{"compound": "ErPS4", "space_group": "I41/amd, #141", "method": "MACE-MPA-0 (machine-learned potential)", "c44 [GPa]": 23.15, "polycrystalline Poisson's ratio ν (Hill average)": 0.349, "aggregate compressional wave velocity VP [km/s]": 4.071, "transverse sound velocity vt of the polycrystalline aggregate [km/s]": 1.960, "Debye temperature (elastic) [K]": 228.8}